Calculated properties

According to r2SCAN on HSE06 geometries, Se on Si's site next to Se on Si's site in diamond cubic Si in Fd-3m (charge +1, spin 1/2, about D3d symmetry) (remark: probably depends on the cell's size; sensitive to the k-mesh) has a net unpaired spin on all selenium atoms combined of 0.03 electrons and a net unpaired spin on all silicon atoms combined of 0.97 electrons.